{"compound": "cubic TiFe4In", "space_group": "F-43m", "system": "biaxially strained by +1.6% in the (111) plane", "method": "OFR2", "remark": "doubtful", "near-Fermi-level density of states (DOS, window half-width ≈ 0.2 eV) [states/eV per atom]": 0.625, "degree of spin polarisation around EF [%]": 10.81, "largest local magnetic moment (spin contribution) [μ_B]": 1.934}